Crystal, System, Method, Remark, Result
methylated amorphous SiO2 with 2.8 Si-CH3/nm² and 1.4 OH/nm² (model of SiOCH), "tris(acetylacetonato)ruthenium adsorbed on a full inhibitor layer of bis(dimethylamino)dimethylsilane (bound by SiMe2(NMe2)2 + H* → SiC4H12N* + C2H7N; 0.7 per nm²), 1.45 nm² periodic slab, gas held at 10 Pa", transition-state theory on rev-vdW-DF2//r²SCAN+rVV10, not checked against measurements; crowded by its periodic images; one patch of a glass that a learned potential made; the slab may have a lower form; with estimated vibrations, "log10 of the equilibrium fractional coverage by the intact molecule, ignoring reactions (250 °C) -7.2"
"amorphous Si3N4, surface groups: 4.3 NH2/nm² + 4.3 NH/nm²", "tricarbonyl(trimethylenemethane)ruthenium adsorbed on a full inhibitor layer of methanesulfonic acid (bound by MeSO3H + NH2* → CH3SO3* + NH3; 3.4 per nm²), less one molecule per cell,, 1.16 nm² periodic slab, gas held at 10 Pa", transition-state theory on ωB97M-V//r²SCAN+rVV10, not checked against measurements; one patch of a glass that a learned potential made; the slab has a lower form; with estimated vibrations, "log10 of the equilibrium fractional coverage by the intact molecule, ignoring reactions (250 °C) -7.6"
amorphous Al2O3 with 7.2 OH per nm², "WCl5 adsorbed on a full inhibitor layer of aniline (bound by aniline + OH* → C6H6N* + H2O; 4.5 per nm²), 1.11 nm² cell, gas at 10 Pa", transition-state theory on optB88-vdW//r²SCAN+rVV10, not checked against measurements; one patch of a glass that a learned potential made; the slab has a lower form; with estimated vibrations, "log10 of the equilibrium fractional coverage by the intact molecule, ignoring reactions (400 °C) -9.3"
clean (111) facet of Cu, "tetrakis(dimethylamido)hafnium adsorbed on a full inhibitor layer of butylphosphonic acid (bound by BuPO3H2 → PC4H10O3* + ½ H2; 5.4 per nm²), less one molecule per cell,, 1.48 nm² periodic slab, gas held at 10 Pa", transition-state theory on rev-vdW-DF2//r²SCAN+rVV10, not checked against measurements; the reference layer relaxed to a lower form; with estimated vibrations, "log10 of the equilibrium fractional coverage by the intact molecule, ignoring reactions (250 °C) -11.7"
clean (0001) facet of Ru, "benzaldehyde adsorbed, 1.01 nm² periodic slab, gas held at 10 Pa", transition-state theory on optB88-vdW//r²SCAN+rVV10, not checked against measurements, "log10 of the equilibrium fractional coverage by the intact molecule, ignoring reactions (250 °C) 0.0"
amorphous HfO2 with 6.7 OH per nm², "(dimethylamino)trimethylsilane adsorbed, 1.19 nm² cell, gas at 10 Pa", transition-state theory on HSE06-D3(BJ)//r²SCAN+rVV10, not checked against measurements; one patch of a glass that a learned potential made, "log10 of the equilibrium fractional coverage by the intact molecule, ignoring reactions (250 °C) -4.1"
bare TiN(100) surface, "(2,4-dimethylpentadienyl)(ethylcyclopentadienyl)ruthenium adsorbed on a full inhibitor layer of ethanol (bound by EtOH → C2H5O* + ½ H2; 6.7 per nm²), 1.78 nm² periodic slab, gas held at 10 Pa", transition-state theory on optB88-vdW//r²SCAN+rVV10, not checked against measurements; with estimated vibrations, "log10 of the equilibrium fractional coverage by the intact molecule, ignoring reactions (250 °C) -8.8"
clean (110) facet of W, "(cyclopentadienyl)tris(dimethylamido)hafnium adsorbed on a full inhibitor layer of acetylacetone (enol) (bound by Hacac → C5H7O2* + ½ H2; 2.7 per nm²), 1.48 nm² periodic slab, gas held at 10 Pa", transition-state theory on r²SCAN+rVV10, not checked against measurements; with estimated vibrations, "log10 of the equilibrium fractional coverage by the intact molecule, ignoring reactions (250 °C) -8.3"
bare Mo(110), "bis(ethylcyclopentadienyl)ruthenium adsorbed on a full inhibitor layer of acetic acid (bound by AcOH → C2H3O* + O* + ½ H2; 3.9 per nm²), 1.54 nm² cell, gas at 10 Pa", transition-state theory on optB88-vdW//r²SCAN+rVV10, not checked against measurements; with estimated vibrations, "log10 of the equilibrium fractional coverage by the intact molecule, ignoring reactions (250 °C) -3.8"
"Cl-terminated Si(100)-(2×1), one Cl per surface dimer atom", "GeCl4 adsorbed, 1.18 nm² periodic slab, gas held at 10 Pa", transition-state theory on r²SCAN+rVV10, not checked against measurements, "log10 of the equilibrium fractional coverage by the intact molecule, ignoring reactions (250 °C) -9.8"
"hydroxylated (-111) surface of monoclinic ZrO2, with 4.5 bridging OH groups per nm²", "MoO2Cl2 adsorbed on a full inhibitor layer of (dimethylamino)trimethylsilane (bound by SiMe3(NMe2) + H* → SiC3H9* + C2H7N; 3.0 per nm²), less one molecule per cell,, 1.33 nm² periodic slab, gas held at 10 Pa", transition-state theory on r²SCAN+rVV10, not checked against measurements; with estimated vibrations, "log10 of the equilibrium fractional coverage by the intact molecule, ignoring reactions (400 °C) -0.6"